We ran rev-vdW-DF2 on In6AlAs2Sb5 (space group Cm, no. 8) and found that its calculated electronic gap between occupied and empty levels is 0.000 eV.
When a Sr_Ba center (10-fold site) in Ba2GeBi2 (space group C2/m, no. 12) (site fraction 1/12) is calculated with WC, the calculated electronic gap between occupied and empty levels is 0.000 eV.
When Si substituting for As in CsH6AsC2Se2 (space group C2/c) (1 in 4) is calculated with evGW0@r2SCAN, the calculated electronic gap between occupied and empty levels is 3.211 eV.
We ran optB86b-vdW on In3N2P (space group P1) and found that its calculated electronic gap between occupied and empty levels is 0.000 eV.
When SnPtSe4 (space group P-3m1) is calculated with LDA, the calculated electronic gap between occupied and empty levels is 0.000 eV.
We ran r²SCAN on a Ge_i (q = 0) center in HfTiGe2O8 (space group Cm, no. 8) (supercell of 36 atoms) and found that its calculated electronic gap between occupied and empty levels is 0.561 eV.
When an Al_Si center (site 4 of 6) in Si6Ge5Sn (space group Pm, no. 6) (site fraction 1/24) is calculated with HSE06, the calculated electronic gap between occupied and empty levels is 0.000 eV.
When a neutral Y interstitial in Y8CoIn3 (space group P63mc) (24-atom cell) is calculated with HSE06, the calculated electronic gap between occupied and empty levels is 0.000 eV.